Calculated properties

Formula & Space group & Theory & Result \\
\hline
Sc$_3$TiIr$_4$ & P4/mmm, tetragonal & r²SCAN & Bader partial charge averaged over Sc sites 1.62 e; Bader partial charge averaged over Ti sites 1.61 e; Bader partial charge averaged over Ir sites -1.62 e \\
SrRhAtO6 & P312 & r²SCAN & Bader partial charge averaged over Sr sites 1.71 e; Bader partial charge averaged over Rh sites 1.62 e; Bader partial charge averaged over At sites 3.00 e; Bader partial charge averaged over O sites -1.06 e \\
Ba$_3$PbI$_2$ & C2/c, monoclinic & r2SCAN+rVV10 & Bader partial charge averaged over Ba sites 1.28 e; Bader partial charge averaged over Pb sites -2.09 e; Bader partial charge averaged over I sites -0.88 e \\
BaAg$_4$F$_{12}$ & Im$\bar{3}$m, cubic & r²SCAN & Bader partial charge averaged over Ag sites 1.44 e; Bader partial charge averaged over Ba sites 1.74 e; Bader partial charge averaged over F sites -0.63 e \\
Cs₂UI₂Cl₄ & No. 139 & r2SCAN+U & Bader partial charge averaged over Cs sites 0.88 e; Bader partial charge averaged over U sites 2.30 e; Bader partial charge averaged over I sites -0.64 e; Bader partial charge averaged over Cl sites -0.70 e \\
Cu$_5$ZnAl$_2$ & I4/mmm, tetragonal & r²SCAN & Bader partial charge averaged over Cu sites -0.65 e; Bader partial charge averaged over Zn sites 0.15 e; Bader partial charge averaged over Al sites 1.55 e \\
PdZn3 & I4/mmm & r²SCAN & Bader partial charge averaged over Pd sites -0.66 e; Bader partial charge averaged over Zn sites 0.22 e \\
LaMgAl$_4$ & P6/mmm, hexagonal & r²SCAN & Bader partial charge averaged over La sites 1.25 e; Bader partial charge averaged over Mg sites 1.52 e; Bader partial charge averaged over Al sites -0.69 e \\
CaCuSi & I41md & r²SCAN & Bader partial charge averaged over Ca sites 1.41 e; Bader partial charge averaged over Cu sites -0.63 e; Bader partial charge averaged over Si sites -0.78 e \\
Y4CoAu3 & P4/mmm & r²SCAN & Bader partial charge averaged over Y sites 1.66 e; Bader partial charge averaged over Co sites -1.46 e; Bader partial charge averaged over Au sites -1.72 e \\
Y6Sb5S & C2/m & r2SCAN+rVV10 & Bader partial charge averaged over Y sites 1.74 e; Bader partial charge averaged over Sb sites -1.78 e; Bader partial charge averaged over S sites -1.56 e \\
Ca$_2$Cu$_2$Ga$_3$ & C2/m, monoclinic & r²SCAN & Bader partial charge averaged over Ca sites 1.33 e; Bader partial charge averaged over Cu sites -0.65 e; Bader partial charge averaged over Ga sites -0.45 e \\
Y$_2$NiPt$_3$Al$_2$ & P3m1, trigonal & r²SCAN & Bader partial charge averaged over Y sites 1.79 e; Bader partial charge averaged over Ni sites -0.92 e; Bader partial charge averaged over Pt sites -2.08 e; Bader partial charge averaged over Al sites 1.78 e \\
FeNiB & Pnma, orthorhombic & r²SCAN & Bader partial charge averaged over Fe sites 0.65 e; Bader partial charge averaged over Ni sites -0.15 e; Bader partial charge averaged over B sites -0.50 e \\
La$_4$MgAgZn$_2$ & R$\bar{3}$m, rhombohedral & r²SCAN & Bader partial charge averaged over La sites 1.06 e; Bader partial charge averaged over Mg sites -0.07 e; Bader partial charge averaged over Ag sites -1.42 e; Bader partial charge averaged over Zn sites -1.36 e \\
KLiAgPS$_4$ & I$\bar{4}$, tetragonal & r²SCAN & Bader partial charge averaged over K sites 0.83 e; Bader partial charge averaged over Li sites 0.90 e; Bader partial charge averaged over Ag sites 0.44 e; Bader partial charge averaged over P sites 1.56 e; Bader partial charge averaged over S sites -0.93 e \\
CrBr$_2$·2H$_2$O & C2/m, monoclinic & r2SCAN+U+rVV10 & Bader partial charge averaged over Cr sites 1.43 e; Bader partial charge averaged over O sites -1.27 e; Bader partial charge averaged over H sites 0.62 e; Bader partial charge averaged over Br sites -0.70 e \\
FeMoSbO$_6$ & P4$_2$nm, tetragonal & r2SCAN+U & Bader partial charge averaged over Fe sites 1.55 e; Bader partial charge averaged over Mo sites 2.70 e; Bader partial charge averaged over Sb sites 3.07 e; Bader partial charge averaged over O sites -1.22 e \\
Ba2Rh3IrSb4 & P-4m2 & r²SCAN & Bader partial charge averaged over Ba sites 1.27 e; Bader partial charge averaged over Rh sites -0.71 e; Bader partial charge averaged over Ir sites -0.88 e; Bader partial charge averaged over Sb sites 0.12 e \\
CaGdPd$_4$In$_2$ & P$\bar{6}$m2, hexagonal & r²SCAN & Bader partial charge averaged over Ca sites 1.40 e; Bader partial charge averaged over Gd sites 1.63 e; Bader partial charge averaged over Pd sites -0.91 e; Bader partial charge averaged over In sites 0.30 e \\
AgZnIn$_3$ & P2$_1$/m, monoclinic & r²SCAN & Bader partial charge averaged over Ag sites -0.29 e; Bader partial charge averaged over Zn sites -0.02 e; Bader partial charge averaged over In sites 0.10 e \\
Y$_2$HfAu$_6$ & C2/m, monoclinic & r²SCAN & Bader partial charge averaged over Y sites 1.80 e; Bader partial charge averaged over Hf sites 1.87 e; Bader partial charge averaged over Au sites -0.91 e \\
Y$_2$Ru$_2$Ga & Immm, orthorhombic & r²SCAN & Bader partial charge averaged over Y sites 1.58 e; Bader partial charge averaged over Ru sites -1.46 e; Bader partial charge averaged over Ga sites -0.26 e \\
cubic perovskite BaVO$_3$ & - & r2SCAN+U & Bader partial charge averaged over Ba sites 1.58 e; Bader partial charge averaged over V sites 2.16 e; Bader partial charge averaged over O sites -1.25 e \\